We ran LDA on Co4Ni2Al3In3 (I4/mmm) (remark: doubtful: it includes the strain energy of another functional's geometry) and found that its energy of mixing from Co2NiAl3 and Co2NiIn3 in the P4/mmm structure is 82.50 meV/atom.
We ran AM05 on Co4Ni2AlIn5 (I4/mmm) (remark: doubtful: it includes the strain energy of another functional's geometry) and found that its energy of mixing from Co2NiAl3 and Co2NiIn3 in the P4/mmm structure is 22.22 meV/atom.